At the r2SCAN+rVV10 with HSE06 band edges level, a rhenium-for-molybdenum substitution in orthorhombic ordered W0.5Mo0.5S2 [#35] (at the chemical potential limit most favorable to the defect) shows a formation energy (E_F = E_g/2) of 0.73 eV.

According to r2SCAN+rVV10, a (010)-oriented surface of monoclinic Cs3Au2Br11 [#14] (Br termination above half a plane of Br, Br, Cs, Br, Br, Au, half a plane of Br and Cs, from the bulk band edges) has a VBM depth below vacuum of 7.6 eV.

At the DFT (r2SCAN) level, a (100)-oriented surface of tetragonal Ti3Pd5 [#123] (half a plane of Ti2Pd2 termination above TiPd3) shows a mean tensile surface stress (τ_11 + τ_22)/2 of 1.4 N/m.

At the DFT (r2SCAN) level, the (100) surface of Sr6TiO8 [Fm-3m] (ending in Sr2TiO4 over O and, on the other side, ending in O over Sr4O2) shows an average surface formation energy of 0.53 J m-2, a filled surface-state level above E_v of 0.50 eV, an unoccupied surface-state depth (E_c − E_ss) of 0.59 eV and an isotropic part of the mean tensile surface stress of 1.1 N/m.

At the DFT (r2SCAN) level, a (10-2)-oriented surface of monoclinic ordered Sr0.5Ca0.5O2 [#5] (O termination above O and SrCa) shows a surface formation energy of 1.4 J m-2.

At the DFT (r2SCAN) level, a (001)-oriented surface of tetragonal LaNi2Ge2 [#139] (La termination above Ge and, on the other side, Ge termination above 2 Ni) shows an average surface formation energy of 1.30 J m-2 and an isotropic part of the mean tensile surface stress of 0.4 N/m.

At the r2SCAN with HSE06 band edges level, a carbon-for-nitrogen substitution in monoclinic LiN3 [#12] (defect at 2d (0, 0.5, 0.5), referenced to the host's decomposition phases) (remark: further charges may be stable) shows an E_f(q = 0, E_F = E_VBM) of 1.58 eV and an E_f(q = -1, E_F = E_VBM) of 3.92 eV.

According to hybrid DFT (HSE06), a (0001)-oriented surface of rhombohedral Rb2LiGaF6 [#166] (half a plane of Li termination above Rb, from the bulk band edges) has an E_vac − E_CBM of -0.3 eV.

According to hybrid DFT (HSE06), the (100) surface of C3H10N2TeZn [Pbcm] (ending in H over CH2, from the bulk band edges) has a VBM depth below vacuum of 4.4 eV.

At the r2SCAN with HSE06 band edges level, the nitrogen self-interstitial in c-BN (at the chemical potential limit most favorable to the defect) shows a formation energy (E_F = E_g/2) of 9.90 eV.

At the DFT (r2SCAN) level, trigonal Yb2O2Se [#164] shows a D(E_F) with spin-orbit interaction of 1.01 per eV per atom.

At the r2SCAN with HSE06 band edges level, the aluminum self-interstitial in orthorhombic Sr2Al2O5 [#46] (remark: further charges may be stable) shows a charge-state transition level (3+/+) referenced to the VBM of 3.60 eV and a charge-state transition level (3+/+) under the CBM of 0.97 eV.

At the hybrid DFT (HSE06) level, a fluorine-for-oxygen substitution in brannerite-type MgV2O6 (lattice site 4i, frac. coords [0.35, 0, 0.89]) shows a charge-state transition level (+/0) referenced to the VBM of 2.28 eV and a charge-state transition level (+/0) under the CBM of 1.88 eV.

At the DFT (r2SCAN) level, a (10-2)-oriented surface of alpha-CaAlF5 (F termination above CaAlF3, from the bulk band edges) shows an E_vac − E_CBM of 0.4 eV.

At the r2SCAN+U level, the (110) surface of Ba2CoWO6 [Fm-3m] (ending in 2 O over Ba2CoWO2, from the bulk band edges) shows a VBM depth below vacuum of 5.9 eV.

At the r2SCAN+U on a learned potential's paths level, oxygen vacancy diffusion in tetragonal Mg7NiO8 [#123] (ion charge: -2, path: the easiest that leads in all three directions) shows an E_m (3D) of 2.54 eV.